Ti₂CuGa [Fm-3m]; r²SCAN; net spin moment: 0.00 μB/atom
CrB-type VB [Cmcm]; r2SCAN+rVV10; net spin moment: 0.00 μB/atom
ordered ZnSe₀.₈S₀.₂ [R3m]; r²SCAN; net spin moment: 0.00 μB/atom
ZnAlAsSe [R3m]; r²SCAN; net spin moment: 0.00 μB/atom
BaMg₅Zn₂ [Immm]; r²SCAN; net spin moment: 0.00 μB/atom
Ba₂Ga₃Ge [P-6m2]; r²SCAN; net spin moment: 0.00 μB/atom
Ba₄ZrTi₃O₁₂ [I4mm]; r²SCAN; net spin moment: 0.00 μB/atom
Y₅Zr₃N₈ [R-3m]; r²SCAN; net spin moment: 0.00 μB/atom